DFT results

Formula, Symmetry, Case, Functional, Remark, Result
PtSCl2, P-1, ε_biax = +1.2% in the (100) plane, TASK, -, computed band gap 2.32 eV
SnPt3Te8, C2/m, -, MACE-MPA-0 (machine-learned potential), -, energy relative to the P-3m1 order 11.82 meV/atom
Au2AsPO8, P-4, -, HSE06 hybrid DFT, doubtful: it includes the strain energy of another functional's geometry, energy of formation -0.97 eV/atom
ScAuAg, I4mm, -, r2SCAN meta-GGA, -, elastic constant C13 81.49 GPa; elastic constant C33 202.6 GPa; elastic constant C44 54.60 GPa; Poisson's ratio (Hill average) 0.320